* SiH3OC(CH3)(CHC(CH3)(O))(ads) → SiH2OC(CH3)(CHC(CH3)(O))(ads) + H(ads) on Ni(111): rev-vdW-DF2 (remark: this method missed its lab check; it probably has a faster way to split; no saddle was found on the path; further bonds break past the saddle) maximum energy along the proposed reaction path, relative to the gas-phase reactant -0.80 eV
* gas-phase reaction TeCl(OSiMe3) → TeCl + OSiMe3: ωB97M-V//PBE0-D3(BJ) (remark: not checked against measurements; spin-orbit coupling is treated only roughly) reaction enthalpy for bond cleavage at 298 K 272.8 kJ/mol, reaction Gibbs energy, Δ_rG, at T = 298 K and p = 1 bar 225 kJ/mol, reaction Gibbs energy, Δ_rG, at T = 500 K and p = 1 bar 190 kJ/mol, reaction Gibbs energy, Δ_rG, at T = 700 K and p = 1 bar 155 kJ/mol
* single W atom on freestanding 1H-TaS2 monolayer with one S vacancy in the top S layer: RPBE on rev-vdW-DF2 geometries (remark: not checked against measurements; from below, a trap on the path costs more to leave) through-sheet diffusion barrier from above, starting at the landing site 2.11 eV, activation energy for passing through the sheet from below, starting from the landing site 1.60 eV
* gas-phase reaction InCl2(OEt) → InHCl2 + MeCHO: ωB97M(2)//PBE0-D3(BJ) (remark: not checked against measurements) one-step enthalpy of the transition state relative to the reactants at 298 K 120.4 kJ/mol
* pristine (010) facet of Pnma NiSi (smallest lattice constant b), surface Ni atom (bonded to 6 Si, and to Mo of the adsorbate; 1.3 Å below the adsorbate-free surface's top heavy atom) beside intact adsorbed MoO2Cl2, adsorbed at an areal density of 0.89/nm²: r²SCAN ΔSCF on r²SCAN+rVV10 geometries (remark: its lab check passed, but had no case like this; the thin slab distorts; the surface is metastable, as it has a lower form; its calibration, in a metal, may not carry over) BE(Ni 2p3/2) relative to the Fermi edge with single-line experimental calibration 853.54 eV
* cleavage of adsorbed SiIOCH(CH2N(CH3)2)(CH3) into surface-bound 1-dimethylamino-2-propoxide and SiI on the nickel-terminated (100) face of delta-Ni2Si (axes chosen so that b < a < c), dmap: 1-dimethylamino-2-propoxide: optB88-vdW//rev-vdW-DF2 (remark: not checked against measurements; a bond is so stretched that an adsorbate may be little more than its pieces) reaction energy with each species adsorbed separately 0.35 eV
* reaction WCl6(g) + 5 SiH3CH3(g) → WSi2(s) + 3 SiCl2(g) + 15/2 H2(g) + 5 CH3(g): optB88-vdW//rev-vdW-DF2 (remark: this method missed its lab check, putting depositions too far uphill) ZPE-uncorrected reaction energy (electronic energies only) 10.85 eV, free energy change of the reaction at 200 °C, 1 bar of each gas 3.82 eV, free energy change of the reaction at 300 °C, 1 bar of each gas 2.56 eV, free energy change of the reaction at 400 °C, 1 bar of each gas 1.29 eV
* non-crystalline Al2O3 with 7.2 surface OH groups per square nanometer, reaction MoOF4 → MoOF3* + F* at a full inhibitor layer of acetic acid (bound by AcOH + OH* → C2H3O2* + H2O; 5.4 per nm²), less one molecule per cell,, 1.11 nm² surface unit cell, gas-phase pressure of 10 Pa: transition-state theory on r²SCAN+rVV10 (remark: not checked against measurements; one patch of a glass that a learned potential made; the product can fall back, so it assumes a further step that takes 1 s; the reference layer relaxed to a lower form; the slab has a lower form; with estimated vibrations) log₁₀ of the net reaction rate per surface site (s⁻¹) at 250 °C, side reactions ignored -11.7, log₁₀ of the net reaction rate per surface site (s⁻¹) at 400 °C, side reactions ignored -12.2, log₁₀ of the net reaction rate per surface site (s⁻¹) at 550 °C, side reactions ignored -12.5
* pair of neutral H and Ca atoms in vacuum, screened-to-unscreened ratio of the internuclear potential, for the lowest state found: scalar-relativistic r²SCAN (remark: not checked against measurements) screening function at an interatomic distance of 1.2 Å 0.00975, screening function at an interatomic distance of 1.3 Å 0.00378, screening function at an interatomic distance of 1.4 Å -0.00124, screening function at an interatomic distance of 1.5 Å -0.00537
* adsorbate-free α-quartz SiO2(0001) slab capped by siloxane linkages, reaction MeOH → OMe* + H* (dissociative adsorption), computational cell spanning 1.44 nm^2: r²SCAN+rVV10 (remark: this method missed its lab check on barriers; a higher saddle may lie on the way; may be largely strain; the saddle covers only part of the step; the saddle may be that of another motion) intrinsic activation energy (adsorbed state to transition state) 1.67 eV, barrier height measured from the separated reactants 1.42 eV
* Ge1 I1 La1 in P-3m1, r²SCAN geometry: HSE06 + Boltzmann transport with a constant relaxation time (remark: the same calculation in r2SCAN missed its lab check on Hall coefficients for a constant mean free path; without dispersion, so weakly bound layers or chains may lie too far apart; so anisotropic that a polycrystal's value can lie far from the mean; numerically unsure, as it hardly conducts in one direction) ordinary Hall coefficient R_0 at 295 K in a weak field parallel to a (negative for electron-like carriers) -1.99 ×10⁻¹⁰ m³/C, 295 K low-field ordinary Hall coefficient (B along c, electrons negative, holes positive) -3.95 ×10⁻¹⁰ m³/C, direction-averaged initial slope dρ_H/dB of the ordinary Hall resistivity at 295 K (negative if electron-like) -2.64 ×10⁻¹⁰ m³/C
* SiCl4 adspecies on the Si-terminated (011) surface of PtSi (cell axes b < a < c): rev-vdW-DF2 vibrational zero-point energy change accompanying adsorption 0.02 eV, Bader net charge Q_ads -0.04 e, Δφ on adsorption at 1.58 nm² per adsorbate -0.09 eV, harmonic ν_max of the adsorbate 592 cm⁻¹
* additional Cl atom in a-TaN, in one cell, at the highest saddle of the easiest endless path, with nearby atoms Ta 2.29, Ta 2.32, N 2.46, N 2.50, N 2.58, Ta 2.63 Å away, without zero-point energy: r2SCAN (remark: not checked against measurements; an unconverged hop may be higher; for H in metallic glasses such barriers are mostly above the measured ones; a learned potential made the glass) activation energy for permeation per atom relative to Cl2 gas 4.18 eV, activation barrier for diffusion 5.19 eV
* gas-phase dissociative ionization e⁻ + MoOCl(OiPr) → MoOCl + OiPr⁺ (rearranged) + 2 e⁻: PBE0-D3(BJ)//ωB97X-D3(BJ) (remark: not checked against measurements) thermochemical threshold at 0 K 9.74 eV
* polar orthorhombic (Pca21) ZrO2 with Ce on 6.25% of the cation sites, lattice-matched to the polar phase's (001) plane under +1% biaxial strain, own minimum-energy orientation, cation disorder from a single Zr30Ce2O64 SQS: LDA (remark: not checked against measurements) pseudocubic short-axis length 5.010 Å, intermediate edge length of the pseudocubic cell 5.094 Å, longest pseudocubic lattice parameter 5.281 Å
* bond scission of adsorbed CH3C(C)CH3 that gives CH3C(C)CH2* and H* on ruthenium (0001): RPBE//rev-vdW-DF2 (remark: not checked against measurements) reaction energy with each species adsorbed separately -0.04 eV